Computed values

Q: What does transition-state theory on r2SCAN+rVV10 give for the reaction HBpin → B(pin)* + H* (HBpin = pinacolborane) on clean TiN (100) facet (1.16 nm² cell, gas at 10 Pa) (remark: this method missed its lab check on sticking probabilities; the product can fall back, so it assumes a further step that takes 1 s; with estimated vibrations)?
A: The log₁₀ of the net reaction rate per surface site (s⁻¹) at 150 °C, side reactions ignored is -9.0, the log₁₀ of the net reaction rate per surface site (s⁻¹) at 250 °C, side reactions ignored is -7.0, the log₁₀ of the net reaction rate per surface site (s⁻¹) at 350 °C, side reactions ignored is -6.1 and the log₁₀ of the net reaction rate per surface site (s⁻¹) at 450 °C, side reactions ignored is -6.9.

Q: What does transition-state theory on ωB97M-V//r2SCAN+rVV10 give for the reaction O-H* + Hf(MeCp)2Me(OMe) → O-Hf(MeCp)2(OMe)* + CH4 (Hf(MeCp)2Me(OMe) = methoxo(methyl)bis(methylcyclopentadienyl)hafnium) at a full inhibitor layer of aniline (bound by aniline + OH* → C6H6N* + H2O; 4.2 per nm²), less one molecule per cell, on a-HfO2 with an OH site density of 6.7 sites/nm² (1.19 nm² cell, gas at 10 Pa) (remark: not checked against measurements; a surface atom is drawn up, over an unknown barrier; an unconfirmed saddle; one patch of a glass that a learned potential made; with estimated vibrations)?
A: The log₁₀ of the net reaction rate per surface site (s⁻¹) at 150 °C, side reactions ignored is -22.7, the log₁₀ of the net reaction rate per surface site (s⁻¹) at 250 °C, side reactions ignored is -19.2 and the log₁₀ of the net reaction rate per surface site (s⁻¹) at 350 °C, side reactions ignored is -16.9.

Q: What does transition-state theory on r2SCAN+rVV10 give for the reaction C4H10O3P* + H* → BuPO3H2 at a full inhibitor layer of butylphosphonic acid (bound by BuPO3H2 + OH* → PC4H10O3* + H2O; 3.4 per nm²) on a-SiO2 with an OH site density of 4.1 sites/nm² (1.45 nm² cell) (remark: this method missed its lab check on layers' densities and losses; one patch of a glass that a learned potential made; other bonds change too; the loss may only thin the layer; the slab has a lower form)?
A: The log₁₀ of the net reaction rate per surface site (s⁻¹) at 150 °C, side reactions ignored is -23.8, the log₁₀ of the net reaction rate per surface site (s⁻¹) at 250 °C, side reactions ignored is -15.2, the log₁₀ of the net reaction rate per surface site (s⁻¹) at 350 °C, side reactions ignored is -9.4 and the log₁₀ of the net reaction rate per surface site (s⁻¹) at 450 °C, side reactions ignored is -5.2.

Task: estimate the transition-state theory on optB88-vdW//r2SCAN+rVV10 result for the reaction O-H* + MoO2Cl2 → O-MoO2Cl* + HCl at a full inhibitor layer of trichloro(propyl)silane (bound by Si(nPr)Cl3 + H* → SiC3H7Cl2* + HCl; 2.7 per nm²) on a-Al2O3 with an OH site density of 7.2 sites/nm² (1.11 nm² cell, gas at 10 Pa) (remark: not checked against measurements; from a constrained structure, not a true saddle; one patch of a glass that a learned potential made; the separated products may be too high; the slab has a lower form; with estimated vibrations).
Answer: log₁₀ of the net reaction rate per surface site (s⁻¹) at 250 °C, side reactions ignored -4.0, log₁₀ of the net reaction rate per surface site (s⁻¹) at 400 °C, side reactions ignored -3.4 and log₁₀ of the net reaction rate per surface site (s⁻¹) at 550 °C, side reactions ignored -2.9

Q: What does transition-state theory on optB88-vdW//r2SCAN+rVV10 give for the reaction MoCl5 → MoCl5* (between the inhibitors) at a full inhibitor layer of aniline (bound by aniline + OH* → C6H6N* + H2O; 3.6 per nm²) on native cobalt oxide, modelled as wurtzite CoO(0001) with 5.7 bridging OH/nm² (1.40 nm² cell, gas at 10 Pa) (remark: not checked against measurements; from a constrained structure, not a true saddle; its electronic state is in doubt; the adsorbed precursor is ionized, so this holds only at about one per cell; the product can fall back, so it assumes a further step that takes 1 s; the top may be a constrained point on the way into the layer; this method nearly closes the oxide's gap; with estimated vibrations)?
A: The log₁₀ of the net reaction rate per surface site (s⁻¹) at 250 °C, side reactions ignored is 4.1, the log₁₀ of the net reaction rate per surface site (s⁻¹) at 400 °C, side reactions ignored is 4.1 and the log₁₀ of the net reaction rate per surface site (s⁻¹) at 550 °C, side reactions ignored is 2.9.

Q: What does transition-state theory on rev-vdW-DF2//r2SCAN+rVV10 give for the reaction Ru(tmm)(CO)3 → C7H5O3Ru* + H* (by C-H scission; Ru(tmm)(CO)3 = tricarbonyl(trimethylenemethane)ruthenium) at a full inhibitor layer of (dimethylamino)trimethylsilane (bound by SiMe3(NMe2) → SiC5H14N* + ½ H2; 2.0 per nm²), less one molecule per cell, on clean Co(0001) (1.47 nm² cell, gas at 10 Pa) (remark: not checked against measurements; an unconfirmed saddle; assumes that the H is carried off; no path to this product was searched; with estimated vibrations)?
A: The log₁₀ of the net reaction rate per surface site (s⁻¹) at 150 °C, side reactions ignored is 4.2, the log₁₀ of the net reaction rate per surface site (s⁻¹) at 250 °C, side reactions ignored is 4.2 and the log₁₀ of the net reaction rate per surface site (s⁻¹) at 350 °C, side reactions ignored is 4.1.

Task: estimate the transition-state theory on rev-vdW-DF2//r2SCAN+rVV10 result for the reaction O-H* + Hf(NMe2)4 → O-Hf(NMe2)3* + HNMe2 (Hf(NMe2)4 = tetrakis(dimethylamido)hafnium) at a full inhibitor layer of butylphosphonic acid (bound by BuPO3H2 + OH* → PC4H10O3* + H2O; 4.5 per nm²) on monoclinic ZrO2(-111), hydroxylated (4.5 bridging OH per nm²) (1.33 nm² cell, gas at 10 Pa) (remark: not checked against measurements; from a constrained structure, not a true saddle; the final products' energy is unknown; the reference layer relaxed to a lower form; with estimated vibrations).
Answer: log₁₀ of the net reaction rate per surface site (s⁻¹) at 150 °C, side reactions ignored -137.4, log₁₀ of the net reaction rate per surface site (s⁻¹) at 250 °C, side reactions ignored -112.7 and log₁₀ of the net reaction rate per surface site (s⁻¹) at 350 °C, side reactions ignored -95.9

Q: What does transition-state theory on optB88-vdW//r2SCAN+rVV10 give for the reaction N-H* + Ru(tmm)(CO)3 → N-Ru(CO)3(tmm·H)* (Ru(tmm)(CO)3 = tricarbonyl(trimethylenemethane)ruthenium) at a full inhibitor layer of benzoic acid (bound by PhCOOH + NH2* → C7H5O2* + NH3; 4.3 per nm²) on a-Si3N4 surface bearing 4.3 NH2 groups and 4.3 NH groups per nm² (1.16 nm² cell, gas at 10 Pa) (remark: not checked against measurements; from a constrained structure, not a true saddle; its edge-sharing tetrahedra may be unusually reactive; one patch of a glass that a learned potential made; the final products' energy is unknown; the slab has a lower form; with estimated vibrations)?
A: The log₁₀ of the net reaction rate per surface site (s⁻¹) at 150 °C, side reactions ignored is -52.6, the log₁₀ of the net reaction rate per surface site (s⁻¹) at 250 °C, side reactions ignored is -42.7 and the log₁₀ of the net reaction rate per surface site (s⁻¹) at 350 °C, side reactions ignored is -35.9.

Q: What does transition-state theory on r2SCAN+rVV10 give for the reaction Hf(OiPr)4 → Hf(OiPr)3* + OiPr* (Hf(OiPr)4 = tetraisopropoxohafnium) at a full inhibitor layer of acetylacetone (enol) (bound by Hacac → C5H7O2* + ½ H2; 2.7 per nm²), less one molecule per cell, on clean Cu(111) (1.48 nm² cell, gas at 10 Pa) (remark: not checked against measurements; a product has no bond to the surface, and might desorb; from a constrained structure, not a true saddle; the inhibitors move aside, over an unknown barrier; the product can fall back, so it assumes a further step that takes 1 s; with estimated vibrations)?
A: The log₁₀ of the net reaction rate per surface site (s⁻¹) at 150 °C, side reactions ignored is -0.4, the log₁₀ of the net reaction rate per surface site (s⁻¹) at 250 °C, side reactions ignored is -1.1 and the log₁₀ of the net reaction rate per surface site (s⁻¹) at 350 °C, side reactions ignored is -2.5.

Task: estimate the transition-state theory on optB88-vdW//r2SCAN+rVV10 result for the reaction SiH2(NEt2)2 → SiH(NEt2)2* + H* (SiH2(NEt2)2 = bis(diethylamino)silane) at a full inhibitor layer of aniline (bound by aniline → C6H6N* + ½ H2; 2.6 per nm²), less one molecule per cell, on clean Mo(110) (1.54 nm² cell, gas at 10 Pa) (remark: not checked against measurements; assumes that the H is carried off; with estimated vibrations).
Answer: log₁₀ of the net reaction rate per surface site (s⁻¹) at 150 °C, side reactions ignored 4.3, log₁₀ of the net reaction rate per surface site (s⁻¹) at 250 °C, side reactions ignored 4.2 and log₁₀ of the net reaction rate per surface site (s⁻¹) at 350 °C, side reactions ignored 4.2

Q: What does transition-state theory on rev-vdW-DF2//r2SCAN+rVV10 give for the reaction RuCp2 → C10H9Ru* + H* (by C-H scission; RuCp2 = bis(cyclopentadienyl)ruthenium) on a-WO3 surface (4.1 OH nm⁻²) representing the native oxide of tungsten (1.46 nm² cell, gas at 10 Pa) (remark: this method missed its lab check on sticking probabilities; one patch of a glass that a learned potential made; the product can fall back, so it assumes a further step that takes 1 s; with estimated vibrations)?
A: The log₁₀ of the net reaction rate per surface site (s⁻¹) at 150 °C, side reactions ignored is -17.2, the log₁₀ of the net reaction rate per surface site (s⁻¹) at 250 °C, side reactions ignored is -16.4, the log₁₀ of the net reaction rate per surface site (s⁻¹) at 350 °C, side reactions ignored is -15.8 and the log₁₀ of the net reaction rate per surface site (s⁻¹) at 450 °C, side reactions ignored is -15.4.

Task: estimate the transition-state theory on rev-vdW-DF2//r2SCAN+rVV10 result for the reaction triazole → C2H2N3* + H* (by N-H scission; triazole = 1,2,4-triazole) on clean Ru(0001) (1.01 nm² cell, gas at 10 Pa) (remark: this method missed its lab check on sticking probabilities; with estimated vibrations).
Answer: log₁₀ of the net reaction rate per surface site (s⁻¹) at 150 °C, side reactions ignored 4.5, log₁₀ of the net reaction rate per surface site (s⁻¹) at 250 °C, side reactions ignored 4.4, log₁₀ of the net reaction rate per surface site (s⁻¹) at 350 °C, side reactions ignored 4.4 and log₁₀ of the net reaction rate per surface site (s⁻¹) at 450 °C, side reactions ignored 4.4

Task: estimate the transition-state theory on HSE06-D3(BJ)//r2SCAN+rVV10 result for the reaction O-H* + Hf(NMe2)4 → O-Hf(NMe2)3* + HNMe2 (Hf(NMe2)4 = tetrakis(dimethylamido)hafnium) at a full inhibitor layer of bis(dimethylamino)dimethylsilane (bound by SiMe2(NMe2)2 + H* → SiC4H12N* + C2H7N; 1.4 per nm²) on Cu2O(100) with 5.6 bridging OH per nm² (a model of copper's native oxide) (1.43 nm² cell, gas at 10 Pa) (remark: not checked against measurements; an unconfirmed saddle; with estimated vibrations).
Answer: log₁₀ of the net reaction rate per surface site (s⁻¹) at 150 °C, side reactions ignored -1.2, log₁₀ of the net reaction rate per surface site (s⁻¹) at 250 °C, side reactions ignored -2.0 and log₁₀ of the net reaction rate per surface site (s⁻¹) at 350 °C, side reactions ignored -2.5

Q: What does transition-state theory on rev-vdW-DF2//r2SCAN+rVV10 give for the reaction ZrCl4 → ZrCl3* + Cl* at a full inhibitor layer of (dimethylamino)trimethylsilane (bound by SiMe3(NMe2) → SiC5H14N* + ½ H2; 2.0 per nm²), less one molecule per cell, on clean W(110) (1.48 nm² cell, gas at 10 Pa) (remark: not checked against measurements; the product can fall back, so it assumes a further step that takes 1 s; with estimated vibrations)?
A: The log₁₀ of the net reaction rate per surface site (s⁻¹) at 150 °C, side reactions ignored is -4.1, the log₁₀ of the net reaction rate per surface site (s⁻¹) at 250 °C, side reactions ignored is -3.3 and the log₁₀ of the net reaction rate per surface site (s⁻¹) at 350 °C, side reactions ignored is -2.8.

Task: estimate the transition-state theory on HSE06-D3(BJ)//r2SCAN+rVV10 result for the reaction Mo(NtBu)2(NMe2)* + H2 → MoH(NtBu)2* + HNMe2 on AlN(0001), with NH2 on three in four of the top Al atoms and NH3 on the rest, carrying the product of N-H* + Mo(NtBu)2(NMe2)2 → N-Mo(NtBu)2(NMe2)* + HNMe2 (1.00 nm² cell, gas at 10 Pa) (remark: not checked against measurements; the adsorbed and transition states count from slightly different forms of the surface; the polar slab has an unscreened field; the precursor's own reaction is doubtful; the reference surface relaxed to a lower form).
Answer: log₁₀ of the net reaction rate per surface site (s⁻¹) at 150 °C, side reactions ignored -17.7, log₁₀ of the net reaction rate per surface site (s⁻¹) at 250 °C, side reactions ignored -13.8, log₁₀ of the net reaction rate per surface site (s⁻¹) at 350 °C, side reactions ignored -11.2 and log₁₀ of the net reaction rate per surface site (s⁻¹) at 450 °C, side reactions ignored -9.3

Task: estimate the transition-state theory on optB88-vdW//r2SCAN+rVV10 result for the reaction Ru(tmm)(CO)3 → RuC7H6O3* (in which the surface's Si-N bond parts; Ru(tmm)(CO)3 = tricarbonyl(trimethylenemethane)ruthenium) on amorphous Si2N2O with 1.7 NH2, 3.4 OH and 3.4 NH per nm² (1.18 nm² cell, gas at 10 Pa) (remark: r2SCAN+rVV10 missed its lab check on sticking probabilities; its edge-sharing tetrahedra may be unusually reactive; one patch of a glass that a learned potential made; the slab has a lower form; with estimated vibrations).
Answer: log₁₀ of the net reaction rate per surface site (s⁻¹) at 150 °C, side reactions ignored -16.6, log₁₀ of the net reaction rate per surface site (s⁻¹) at 250 °C, side reactions ignored -13.6, log₁₀ of the net reaction rate per surface site (s⁻¹) at 350 °C, side reactions ignored -11.5 and log₁₀ of the net reaction rate per surface site (s⁻¹) at 450 °C, side reactions ignored -10.2